Calculated properties

When Mn on Ga's site next to Sc on Ga's site in wurtzite GaN (P63mc) (charge +1, spin 3/2, about Cs symmetry, nucleus: Mn with 4 N at 1.85 to 1.96 Å, part of the defect and with the most spin) is calculated with HSE06 (remark: transition-metal guests' couplings missed their lab check; the orbital term is left out, and may be large), the lowest-magnitude ⁵⁵Mn principal HFCC A_ii is -31.1 MHz, the manganese-55 hyperfine tensor eigenvalue with the second-largest absolute value is -102 MHz, the ⁵⁵Mn principal hyperfine coupling constant (largest in magnitude) is -135 MHz and the core-polarization contribution to the ⁵⁵Mn isotropic hyperfine constant is -252 MHz.